First-principles data

Calculations on perovskite strontium germanate (2 1 0) with r²SCAN yield a surface energy of 1.11 J/m².